Simulation summary

r²SCAN+D3(BJ) run on NaBa3N (sodium barium nitride) (P6_3/mmc), (11-20) face, d_slab = 16.7 Å finished: WF = 2.56 eV
PBEsol run on Pt2GeSi (Pmc2_1), (010) face, d_slab = 6.0 Å finished: average DOS within approximately ±0.2 eV of the Fermi level = 0.551 states/eV per atom
PBE run on intermetallic LiAg (P4/mmm) (remark: doubtful: the cell and its end members may not have kept one structure) finished: ΔE_mix vs. Fm-3m Li and Fm-3m Ag = -229.2 meV/atom
PBE run on SnMoS4 (tin molybdenum sulfide), point defect Ta_Mo in a sheet, x_Ta = 25% finished: average DOS within approximately ±0.4 eV of the Fermi level = 0.386 states/eV per atom
PBEsol run on intermetallic MnFeCo2 (Immm), (010) face, d_slab = 6.1 Å finished: net spin moment = 2.40 Bohr magnetons per atom
PBE run on Zr2CN (R-3m), B substituting for C, 25% B finished: average DOS within approximately ±0.4 eV of the Fermi level = 0.249 states/eV per atom
PET-OMAD-S (machine-learned potential) run on intermetallic NaLiHg (P-6m2), point defect Ag_Li, 1/12 substitution finished: substitution energy = 0.08 eV
PBEsol run on CrF2 (chromium fluoride) (P2_1/c), (001) face, d_slab = 9.4 Å finished: net spin moment = 1.33 Bohr magnetons per atom